Simulation summary

formula & symmetry & theory & remark & formation energy referenced to the P4/mmm phases of PbSnTe2 and PbSnSe2 [meV atom⁻¹] \\
\hline
PbSnTeSe & P4/mmm & GGA-PBEsol & - & 46.13 \\
Sn2Pb2TeSe3 & I4/mmm & GGA-PBEsol & doubtful: the cell and its end members may not have kept one structure & 28.57 \\